Calculated properties

At the PET-MAD-S 1.6 (machine-learned potential) level, CsNa₅S₆ [Amm2] shows a formation energy of -1.0 eV per atom.
According to LDA, Cu₃S₄Zn [P4mm] (remark: doubtful: it includes the strain energy of another functional's geometry) has a formation energy of 0.0 eV per atom.
At the LDA level, FeIn₂MnO₆ [P-6m2] (remark: doubtful: it includes the strain energy of another functional's geometry) shows a formation energy of -1.7 eV per atom.
According to r²SCAN, In₂N₄ScY [R-3m] has a formation energy of -1.0 eV per atom.
According to PET-OMat-S (machine-learned potential), Al₂BIn₂N₅ [R3m] has a formation energy of -0.4 eV per atom.
At the GGA-PBEsol level, Co₄Ni₃W [P-4m2] shows a formation energy of 0.0 eV per atom.
At the GGA-PBE level, CdZrO2Se [P4/mmm] (remark: doubtful: it includes the strain energy of another functional's geometry) shows a formation energy of -1.8 eV per atom.
At the GGA-PBEsol level, Ge₁₁Si₅ [P3m1] shows a formation energy of 0.0 eV per atom.
At the LDA level, Ge₂Sc₂Te₅ [R3m] shows a formation energy of -0.7 eV per atom.
According to LDA, Al₂B₃N₃P₂ [Cm] (remark: doubtful: it includes the strain energy of another functional's geometry) has a formation energy of -0.8 eV per atom.
According to GGA-PBEsol, rock-salt SeSn [Fm-3m] has a formation energy of -0.5 eV per atom. Experiment gives SeSn (SOL-B) a formation enthalpy of -22.6 kcal/mol (298 K).
At the GGA-PBEsol level, GaSb₂Sc [P3m1] shows a formation energy of -0.2 eV per atom.
According to GGA-PBEsol, O₄SnTe [Cmmm] has a formation energy of -1.2 eV per atom.
According to rev-vdW-DF2, NbSTaTe₃ [P3m1] has a formation energy of -0.6 eV per atom.
According to GGA-PBEsol, C₃Hf₄N [R-3m] has a formation energy of -1.3 eV per atom.
At the LDA level, Al₂O₆SnSr [P-3m1] (remark: doubtful: it includes the strain energy of another functional's geometry) shows a formation energy of -2.7 eV per atom.
According to RPBE, GeBi2Se2Te2 [Imm2] (remark: doubtful: it includes the strain energy of another functional's geometry) has a formation energy of -0.1 eV per atom.
At the MACE-MPA-0 (machine-learned potential) level, MnMoNi₂ [Pmmm] (remark: not the ground state) shows a formation energy of 0.0 eV per atom.
According to PET-MAD-S 1.6 (machine-learned potential), Zn3Se2Te [P3m1] has a formation energy of -0.7 eV per atom.
According to GGA-PBEsol, CuNi [P4/nmm] (remark: doubtful: it includes the strain energy of another functional's geometry) has a formation energy of 0.0 eV per atom.
At the LDA level, NiAs-type MoN [P6₃/mmc] (remark: doubtful: it includes the strain energy of another functional's geometry) shows a formation energy of -0.8 eV per atom. In experiments on MoN (phase not stated), the formation enthalpy is -17 kcal/mol.
According to GGA-PBEsol, GaAlAs2 [Cc] has a formation energy of -0.4 eV per atom.
According to MACE-MPA-0 (machine-learned potential), BiIn₂O₆Sc [P-3m1] has a formation energy of -2.0 eV per atom.
According to PBE+D3(BJ), Al4TeSe2S [P3m1] has a formation energy of -0.6 eV per atom.